{"compound": "BaZnO2", "space_group": "P3121", "method": "DFT (PBEsol)", "weighted surface energy γ̄ (Wulff shape) [J/m2]": 0.84, "Wulff area ratio A_{hkl}/A_total for the dominant form [%]": 33, "flatness of the minimum-surface-energy crystal shape": 1.14, "elongation of the equilibrium crystal shape": 1, "particle sphericity from the Wulff construction": 0.96, "formation energy of a 5-nanometer particle [eV atom⁻¹]": -1.995}